DFT results

HSE predicts that MgRhZn (Amm2, No. 38) has an elastic Debye temperature θD of 386.6 K.
r²SCAN gives In3Al2As3P2 (Cm, No. 8) a directionally averaged hole effective mass (harmonic mean) of 0.201 mₑ and a highest Gamma-point phonon wavenumber of the calculated cell of 416.4 cm-1.
CHGNet 0.3.0 (machine-learned potential) gives Mg2EuAs2 (P-3m1, No. 164) (-0.5% biaxial strain in the (0001) plane) an atomic volume of 24.6 Å^3/atom.
r²SCAN gives Li2Tl2STe3 (C2) (+1% biaxial strain in the (001) plane) a computed electronic band gap of 0.91 eV.
MACE-MPA-0+D3(BJ) (machine-learned potential) predicts that K2SnGeBr6 (R3) has an E_form of -1.39 eV per atom.
GGA-PBEsol gives HfMoGe (Pnma, No. 62) (+1% uniaxial strain along [010]) a lowest zone-center optical phonon frequency (negative if imaginary) of 83.80 cm-1.
GGA-PBEsol gives CaAgRhH6 (F-43m, No. 216) (-1.5% uniaxial strain along [001]) a strain energy of 0.480 meV/atom and an axial stress under uniaxial loading (tensile positive) of -1.109 GPa.
PET-OMAD-S (machine-learned potential) predicts that SiS2 (Pna21) (-0.75% biaxial strain in the (001) plane) has a lowest zone-center optical phonon frequency (negative if imaginary) of 76.55 cm-1.